DFT results

At the SOGGA level, tetragonal Al₂GaAsP₂ in I-4m2 shows a frequency of the highest optical mode at Γ in the computed cell of 440.0 cm-1.
At the LDA level, SnGeTe2 in P4/mmm shows a frequency of the highest optical mode at Γ in the computed cell of 120.0 cm-1.
At the PET-MAD-S 1.6 (machine-learned potential) level, orthorhombic Cs₂KRbAu₄Se₄ in Imm2 shows a frequency of the highest optical mode at Γ in the computed cell of 228.3 cm-1 and an energy relative to the composition-weighted average of CsRbAu₂Se₂ and CsKAu₂Se₂ in their Amm2 forms of -0.158 meV/atom.
According to HSE, monoclinic CaFeOS in P2₁ (-1.2% equibiaxial strain in (100)) has a frequency of the highest optical mode at Γ in the computed cell of 591.6 cm-1, a highest spin moment of any atom of 3.312 μB, an E_strain of 2.298 meV/atom and a direction-averaged in-plane stress σ_ip (positive for tension) of -1.714 GPa.
At the LDA level, orthorhombic ordered Zn₀.₇₅Hg₀.₂₅Se in Amm2 shows a frequency of the highest optical mode at Γ in the computed cell of 234.8 cm-1 and an energy relative to the composition-weighted average of HgSe and ZnSe in their P42/mnm forms of 19.47 meV/atom.
According to MACE-MPA-0 (machine-learned potential), monoclinic AuAg₄Sb in P2/m has a frequency of the highest optical mode at Γ in the computed cell of 130.3 cm-1.
At the SevenNet-0 (machine-learned potential) level, 2H-Ag shows a frequency of the highest optical mode at Γ in the computed cell of 154.9 cm-1.
At the r²SCAN level, monoclinic K₂SrCd₂S₄ in C2/m shows a frequency of the highest optical mode at Γ in the computed cell of 299.5 cm-1.
According to HSE, orthorhombic NaLi₂Zr₃Rh₃Sn₃ in Imm2 has a frequency of the highest optical mode at Γ in the computed cell of 401.4 cm-1 and an energy relative to the composition-weighted average of LiZrRhSn and NaZrRhSn in their F-43m forms of 5.416 meV/atom.
According to r²SCAN, triclinic In₂GaAsPSb in P1 has a frequency of the highest optical mode at Γ in the computed cell of 339.3 cm-1 and an energy relative to the composition-weighted average of In₂GaAs₂Sb and In₂GaP₂Sb in their Cm forms of -4.100 meV/atom.
At the PET-MAD-S 1.6 (machine-learned potential) level, tetragonal Rb₂NaLiBr₄ in P4mm shows a frequency of the highest optical mode at Γ in the computed cell of 342.9 cm-1.
According to r²SCAN, monoclinic KRb₃Zn₂Se₄ in Cm has a frequency of the highest optical mode at Γ in the computed cell of 218.3 cm-1 and an energy relative to the composition-weighted average of K₂ZnSe₂ and Rb₂ZnSe₂ in their Ibam forms of 2.836 meV/atom.
According to r²SCAN, orthorhombic Ag₂CdSiS₂Te₂ in Fmm2 has a frequency of the highest optical mode at Γ in the computed cell of 455.9 cm-1.
According to PET-OMat-S (machine-learned potential), Zn3PdCu4 in Im-3m has a frequency of the highest optical mode at Γ in the computed cell of 240.7 cm-1.
According to r²SCAN, stannite-type Cu₂ZnSnSe₄ has a frequency of the highest optical mode at Γ in the computed cell of 227.6 cm-1.
At the MACE-MPA-0 (machine-learned potential) level, monoclinic HfZr₂C in C2/c shows a frequency of the highest optical mode at Γ in the computed cell of 519.6 cm-1 and an energy relative to the composition-weighted average of Zr₃C and Hf₃C in their Immm forms of 3.530 meV/atom.
At the GGA-PBEsol level, tetragonal Li₂MnSnSe₄ in I-4 (+3% equibiaxial strain in (001)) shows a frequency of the highest optical mode at Γ in the computed cell of 342.0 cm-1, a highest spin moment of any atom of 4.147 μB, an E_strain of 3.468 meV/atom and a direction-averaged in-plane stress σ_ip (positive for tension) of 0.720 GPa.
According to HSE06+D3(BJ), monoclinic PoTeSe₄ in C2 has a frequency of the highest optical mode at Γ in the computed cell of 217.8 cm-1 and an energy relative to the composition-weighted average of TeSe₂ and PoSe₂ in their C2 forms of 5.756 meV/atom.
According to GGA-PBEsol, Zn2CdS2Se in Cmc21 has a frequency of the highest optical mode at Γ in the computed cell of 324.1 cm-1.
According to HSE, orthorhombic K₂NaBr₃ in Immm has a frequency of the highest optical mode at Γ in the computed cell of 135.3 cm-1.
At the r2SCAN+D3(BJ)-ATM level, orthorhombic Sr₄SiGeO₈ in F222 shows a frequency of the highest optical mode at Γ in the computed cell of 888.4 cm-1 and an energy relative to the composition-weighted average of Sr₂GeO₄ and Sr₂SiO₄ in their Fddd forms of 3.532 meV/atom.
At the vdW-DF2 level, cubic MgTlInZnF₆ in F-43m shows a frequency of the highest optical mode at Γ in the computed cell of 428.2 cm-1 and an energy relative to the composition-weighted average of MgTl₂ZnF₆ and MgIn₂ZnF₆ in their Fm-3m forms of -0.136 meV/atom.
At the GGA-PBEsol level, Cd3PbSn2Se4Te2 in C2 (remark: doubtful: it relaxed to a cell whose proportions differ from the given one's by over 8%) shows a frequency of the highest optical mode at Γ in the computed cell of 146.5 cm-1 and an energy relative to the composition-weighted average of Pb₂SnSe₂Te and Cd₂SnSe₂Te in their Immm forms of 9.395 meV/atom.
According to r²SCAN, orthorhombic BaSnO₃ in Imma has a frequency of the highest optical mode at Γ in the computed cell of 754.0 cm-1.